First-principles data

[DFT-PBEsol] Mo (molybdenum) (Im-3m), Pd impurity on the (110) surface, Pd atom adsorbed at the step, Pd–Pd spacing 8.1 Å along it, steps running along [1-11] between 11.5 Å terraces on non-reconstructed vicinal (5 4 -1): vertical distance above the unrelaxed step edge = -0.19 Å, lateral offset from the unrelaxed step edge toward the lower terrace = 2.43 Å, nearest Pd–Mo separation = 2.56 Å
[DFT-PBEsol] Ru (P63/mmc), adsorbed atomic Br on the (0001) surface, unreconstructed, with the B step (close-packed, with a triangular microfacet), on the vicinal (01-19) surface with terraces 10.5 Å wide on average, between A and B steps in turn, one Br per 8.1 Å of step, with Br at the step, bonded to 1 Ru of the step's edge and 1 Ru of the terrace: vertical distance above the unrelaxed step edge = 0.35 Å, lateral offset from the unrelaxed step edge toward the lower terrace = 2.42 Å, nearest Br–Ru separation = 2.53 Å
[DFT-PBEsol] Cu (copper) (Fm-3m), adsorbed Si* on the (100) facet, (9 -1 1) vicinal without reconstruction, 11.4 Å wide terraces separated by steps running along [011], step-bound Si with bonds to 2 edge Cu and 2 terrace Cu, Si–Si spacing 7.6 Å along the step: vertical distance above the unrelaxed step edge = 1.34 Å, lateral offset from the unrelaxed step edge toward the lower terrace = -1.25 Å, nearest Si–Cu separation = 2.29 Å